Computed values

Within DFT-PBEsol, a two-dimensional (2D) nanosheet of ordered PbTe₀.₅Se₀.₅ (remark: doubtful: the cell and its end members may not have kept one structure) is found to have an energy of mixing from PbSe and PbTe as such sheets of 21.45 meV/atom.